DFT results

r2SCAN+rVV10 gives the reaction O-H* + HfCp2Cl2 → O-Hf(C5H5)2Cl* + HCl (HfCp2Cl2 = dichlorobis(cyclopentadienyl)hafnium) at a full inhibitor layer of bis(dimethylamino)dimethylsilane (bound by SiMe2(NMe2)2 + H* → SiC4H12N* + C2H7N; 2.1 per nm²), less one molecule per cell, on a-SiO$_2$ with an OH site density of 4.1 sites/nm² (1.45 nm² supercell) (remark: one patch of a glass that a learned potential made; the reference layer relaxed to a lower form; the slab has a lower form) a net Bader charge of the reacting O atom at the TS of -1.50 e, a net Bader charge of the reacting H atom at the TS of 0.60 e, a net Bader charge of the reacting Hf atom at the TS of 2.29 e and a net Bader charge of the reacting Cl atom at the TS of -0.70 e.

r2SCAN+rVV10 predicts that the reaction O-[C4H12NSi]* + HfI4 → O-HfI3* + [C4H12NSi]I at a full inhibitor layer of bis(dimethylamino)dimethylsilane (bound by SiMe2(NMe2)2 + H* → SiC4H12N* + C2H7N; 1.7 per nm²) on a-HfO$_2$ with an OH site density of 6.7 sites/nm² (1.19 nm² supercell) (remark: an unconfirmed saddle; one patch of a glass that a learned potential made) has a net Bader charge of the reacting O atom at the TS of -1.37 e, a net Bader charge of the reacting Si atom at the TS of 2.81 e, a net Bader charge of the reacting Hf atom at the TS of 2.21 e and a net Bader charge of the reacting I atom at the TS of -0.49 e.

r2SCAN+rVV10 predicts that the reaction O-H* + MoO2Cl2 → O-MoO2Cl* + HCl at a full inhibitor layer of (diethylamino)trimethylsilane (bound by SiMe3(NEt2) + H* → SiC3H9* + C4H11N; 2.7 per nm²), less one molecule per cell, on a-Al$_2$O$_3$ with an OH site density of 7.2 sites/nm² (1.11 nm² supercell) (remark: one patch of a glass that a learned potential made; the slab has a lower form) has a net Bader charge of the reacting O atom at the TS of -1.33 e, a net Bader charge of the reacting H atom at the TS of 0.49 e, a net Bader charge of the reacting Mo atom at the TS of 2.56 e and a net Bader charge of the reacting Cl atom at the TS of -0.53 e.

r2SCAN+rVV10 gives the reaction O-H* + O-SiH2(NHtBu)* → (O)2SiH2* + tBuNH2 (later ligand exchange; following O-H* + SiH2(NHtBu)2 → O-SiH2(NHtBu)* + tBuNH2; the grafted Si is bonded to one O of the surface) on amorphous InGaZnO$_4$ surface bearing 6.9 OH groups per nm² (1.16 nm² surface cell) (remark: one patch of a glass that a learned potential made; the saddle covers only part of the step) a net Bader charge of the reacting O atom at the saddle point of -1.31 e, a net Bader charge of the reacting H atom at the saddle point of 0.48 e, a net Bader charge of the reacting Si atom at the saddle point of 3.02 e and a net Bader charge of the reacting N atom at the saddle point of -1.34 e.